Calculated properties

We ran CCSD(T)//ωB97X-D3(BJ) on the bimolecular gas-phase exchange RhF6 + GeH4 → RhHF5 + GeH3F (remark: not checked against measurements; a large T1 diagnostic; a species has a lower, rearranged form) and found that its H(products) − H(reactants) at 298 K is -95.9 kJ/mol.

When the formation of WO(SiF3)F3 from WOF4 and SiF2 via gas-phase insertion is calculated with PW6B95-D3(BJ)//ωB97X-D3(BJ) (remark: the same calculation in ωB97M-V missed its lab check on transition metals' reaction enthalpies), the H(products) − H(reactants) at 298 K is -140.4 kJ/mol.